First-principles data

Calculations on Ba₂CaSbBr₂Cl (space group P4/mmm, No. 123) with PET-OMAD-S (machine-learned potential) yield a B0 of 27 GPa.

With GGA-PBEsol, we obtain for ZrCu₃NiGa (space group R3m, No. 160) a B0 of 162 GPa.

With GGA-PBEsol, we obtain for WAlS₄ (space group C2/m, No. 12) a B0 of 65 GPa.

With GGA-PBEsol, we obtain for Hg₆S₂Te₃Se (space group P1, No. 1) a B0 of 48 GPa.

With GGA-PBEsol, we obtain for BeMg4S3Te2 (space group R3m) a B0 of 49 GPa.

With HSE, we obtain for ZrInZn₂ (space group I4̄m2, No. 119) a B0 of 87 GPa.

With GGA-PBEsol, we obtain for InGa₃Al₂N₆ (space group Pmm2, No. 25) a B0 of 181 GPa.

Calculations on VMnRu₂ (space group P4/mmm, No. 123) with MACE-MPA-0 (machine-learned potential) yield a B0 of 222 GPa.

Calculations on ScInAl₂N₄ (space group P2/m, No. 10) with r²SCAN yield a B0 of 231 GPa.

With GGA-PBEsol, we obtain for TiNb₂MoN₄ (space group Pmm2, No. 25) a B0 of 339 GPa.

Calculations on LiCuSc₂S₄ (space group I4̄2m, No. 121) with GGA-PBEsol yield a B0 of 56 GPa.

Calculations on Ti₄MoWAl₆ (space group C2/m, No. 12) with N12 yield a B0 of 133 GPa.